Simulation summary

CsAuSe2S (No. 15) | r2SCAN+rVV10 | nearest-neighbour Se–S distance 2.26 angstrom | nearest-neighbour Au–Se distance 2.42 angstrom | nearest-neighbour Cs–Se distance 3.54 angstrom
La2NiIr3P4 (No. 115) | r²SCAN | nearest-neighbour Ir–P distance 2.36 angstrom | nearest-neighbour Ni–P distance 2.45 angstrom | nearest-neighbour La–P distance 3.15 angstrom